DFT results

We ran hybrid DFT (HSE06) on the N-F pair (N<sub>O</sub>–F<sub>O</sub>) in cubic yttrium oxide (charge +1, spin 1/2, about C1 symmetry) and found that its spin population summed over all F atoms is 0.00 electrons, its spin population summed over all N atoms is 0.86 electrons, its spin population summed over all O atoms is 0.11 electrons and its spin population summed over all Y atoms is 0.03 electrons. We ran hybrid DFT (HSE06) on the F-Fe pair (F<sub>i</sub>–Fe<sub>Ga</sub>) in wurtzite gallium nitride (charge -1, spin 5/2, about Cs symmetry) and found that its spin population summed over all F atoms is 0.07 electrons, its spin population summed over all Fe atoms is 4.16 electrons, its spin population summed over all Ga atoms is 0.08 electrons and its spin population summed over all N atoms is 0.69 electrons.